Computed values

Compound; Space group; Case; Theory; Remark; Result
diamond-cubic Ge; Fd-3m; Hg on Ge's site, at the measured lattice, charge 0, spin 1, about C3v symmetry, nucleus: Ge with 4 Ge at 2.45 Å, 6.19 Å from the atom with the most spin, mean of 6 alike; PBEsol on HSE06 geometries; "the ground state is unsure; probably depends on the cell's size; sensitive to the k-mesh"; Voronoi spin population of the atom 0.029 electrons
amorphous In-Ga oxide (In:Ga = 1:1); -; "In atom (neighbours O at 2.05, 2.08, 2.16, 2.26 and 2.35 Å; nearest metal In at 3.18 Å; 2.38 Å from the defect) at an O vacancy (charge +2; the missing O was bonded to 2 In and 1 Ga; nearest metals In at 2.3 Å, In at 2.4 Å, Ga at 3.3 Å, In at 3.4 Å and In at 3.6 Å)"; LAK on r²SCAN geometries; "such values missed their lab check, which had only other elements; a learned potential made the glass; the sign means little, as η is near 1"; "indium-115 quadrupolar coupling C_Q -245 MHz; electric-field-gradient (EFG) asymmetry η 0.90"